{"formula": "FeNi2O6Pd", "sg": "R3, rhombohedral", "xc": "r²SCAN", "nearest neighbours (Fe–O) [Å]": 1.91, "nearest neighbours (Ni–O) [Å]": 1.94, "nearest neighbours (Pd–O) [Å]": 2.01}